When trigonal Mg₂HgZnS₄ (space group P3m1) is calculated with PBEsol+D3(BJ), the hole effective mass (harmonic mean over directions) is 0.404 mₑ. When monoclinic C₆Cl₂N₂S₄ (space group P2₁/c) (at 6 GPa) is calculated with r2SCAN+D4 (remark: doubtful), the hole effective mass (harmonic mean over directions) is 1.194 mₑ. When monoclinic YScSe₂O₆F₂ (space group Pm) (-0.8% biaxial strain in the (010) plane) is calculated with r2SCAN meta-GGA (remark: doubtful), the hole effective mass (harmonic mean over directions) is 1.887 mₑ. When BaPb2Te3 (space group P-3m1) (-1% biaxial strain in the (0001) plane) is calculated with DFT-LDA, the hole effective mass (harmonic mean over directions) is 0.282 mₑ and the median ħω of optical transitions is 2.732 eV. When monoclinic Ga₂Se₃S₂ (space group Cm) is calculated with mBEEF, the hole effective mass (harmonic mean over directions) is 0.404 mₑ. We ran WC on rhombohedral LaInSeTe (space group R3m) and found that its hole effective mass (harmonic mean over directions) is 0.273 mₑ. When monoclinic PNO₂F₆ (space group C2/m) (-2% biaxial strain in the (001) plane) is calculated with BLYP+D3(BJ) (remark: doubtful), the hole effective mass (harmonic mean over directions) is 7.321 mₑ. We ran r2SCAN+D3(BJ) on monoclinic C₄H₃N₃ (space group Pc) (+4.5% uniaxial strain along [001], other dimensions held) (remark: doubtful) and found that its hole effective mass (harmonic mean over directions) is 5.525 mₑ. We ran rVV10 on C2N4O4S3 (space group C2/c) (-1% biaxial strain in the (001) plane) and found that its hole effective mass (harmonic mean over directions) is 3.806 mₑ, its strain-induced change in total energy is 0.304 meV/atom and its average in-plane stress (tensile positive) is -0.338 GPa. We ran rVV10 on C23H6F10O2S2 (space group P-1) (at 1 GPa) (remark: doubtful) and found that its hole effective mass (harmonic mean over directions) is 2.424 mₑ. We ran DFT (PBEsol) on rhombohedral RbTaBr₆ (space group R3̄m) (remark: doubtful: two programs disagree under PBEsol) and found that its hole effective mass (harmonic mean over directions) is 1.321 mₑ. When tetragonal Sr₄CdS₅ (space group I4/mmm) is calculated with r2SCAN meta-GGA, the hole effective mass (harmonic mean over directions) is 0.706 mₑ, the G_VRH is 33.83 GPa, the Young's modulus E in the Hill approximation is 84.13 GPa, the elastic stiffness coefficient c11 is 96.26 GPa and the elastic stiffness coefficient c12 is 41.37 GPa. We ran r2SCAN meta-GGA on tetragonal K₂CdCl₂Br₂ (space group I4/mmm) (remark: doubtful) and found that its hole effective mass (harmonic mean over directions) is 1.714 mₑ. We ran r2SCAN+D3(BJ) on S (space group P3221) (at 1 GPa) and found that its hole effective mass (harmonic mean over directions) is 1.327 mₑ. We ran vdW-DF on triclinic C₁₆H₄F₆P₂Te₂ (space group P1̄) and found that its hole effective mass (harmonic mean over directions) is 1.644 mₑ. When CH4N2S (space group P21212) (at 0.5 GPa) is calculated with HSE06+D3 (remark: doubtful), the hole effective mass (harmonic mean over directions) is 1.695 mₑ.